r²SCAN gives a (1 1 0)-oriented Ni2PdPt2Fe5 surface (No. 47) (6.4 Å film) a magnetization M of 1.79 Bohr magnetons per atom.
r²SCAN predicts that a (1 0 0)-oriented SnGe2 surface (No. 12) (12.6 Å film, hydrogen-capped) has an ionization energy of 4.41 eV.
r²SCAN+D3(BJ)-ATM predicts that In5AsSb4 (Cm) (remark: doubtful: it includes the strain energy of another functional's geometry) has an enthalpy of formation of -0.24 eV per atom.
r²SCAN+SOC predicts that a mercury atom occupying a gold lattice site in Ga2Au3Ba (No. 191) (1 in 18) has a DOS within ~0.4 eV of EF of 0.404 states/eV per atom.
AM05 gives a (0001) film of Fe (about 8 Å thick, with Ni for the outermost Fe) a magnetization M of 1.48 Bohr magnetons per atom.
HSE06 gives Sc4C3 (No. 220) a VRH Poisson's ratio of 0.242, a polycrystalline longitudinal sound velocity of 7.598 km s⁻¹, an aggregate shear-wave velocity VS of 4.435 km s⁻¹ and a Debye characteristic temperature from elastic data of 618.1 K.
BEEF-vdW gives a (1 0 0)-oriented CuRu2O6 surface (No. 136) (9.0 Å film) a DOS within ~0.2 eV of EF of 0.603 states/eV per atom.
HSE06 gives neutral interstitial lithium in MnTi2Ba3O9 (No. 164) (45-atom cell, from the pure elements) (remark: doubtful: it includes the strain energy of another functional's geometry) a formation energy E_f of -0.86 eV.